Computed values

Within HSE06 hybrid DFT, substitutional iridium on the zirconium site in ferroelectric orthorhombic ZrO₂ is found to have a r_min(Ir–O), charge state q = 0 of 1.96 Å, a distance of the Ir atom from the lattice site, charge 0 of 0.31 Å, a r_min(Ir–O), charge state q = -1 of 2.03 Å, a distance of the Ir atom from the lattice site, charge -1 of 0.40 Å, a r_min(Ir–O), charge state q = -3 of 1.99 Å and a distance of the Ir atom from the lattice site, charge -3 of 1.02 Å.

Within DD-PBE0 on HSE06 geometries, Sb on N's site in β-Si3N4 in P63/m (charge -1, spin 1/2, on the N site with 3 Si at a mean 1.74 Å, about Cs symmetry, nucleus: N with 3 Si at 1.71 to 1.73 Å, 4.51 Å from the atom with the most spin, mean of 2 alike) (remark: this charge is never the stable one) is found to have an isotropic ¹⁴N hfcc of 4.87 MHz, a dipolar hyperfine coupling T of ¹⁴N (A∥ = A_iso + 2T) of 0.32 MHz, a ¹⁴N nuclear quadrupole coupling constant of -2.09 MHz and a net unpaired spin inside the atomic Voronoi polyhedron of 0.007 electrons.

A Si atom (bonded to 3 H, and to 2 Mo of the surface) of intact adsorbed Si2H6 on Mo(110) with one threefold-site O atom per two top-layer Mo atoms (2×1 periodicity) (coverage 0.89 per nm²) was studied in PBEsol ΔSCF on r2SCAN+rVV10 geometries (remark: not checked against measurements; partly dissociated, with a bond stretched by over 18%), where its Si 2p3/2 core-level shift relative to Si bonded to 3 H and one Si in gas-phase Si₂H₆ after adding the work function of the adsorbate-free surface equals -1.97 eV.

Within HSE06 hybrid DFT, Sn on Si's site next to a vacancy of O in alpha-quartz SiO2 in P3221 (net spin 1 μB at charge -1 and 0 μB at charge -2) (remark: the same atoms are lower as another defect) is found to have a (-2/-1) defect level above the top of the valence band of 7.09 eV and a (-2/-1) defect level below the bottom of the conduction band of 0.74 eV.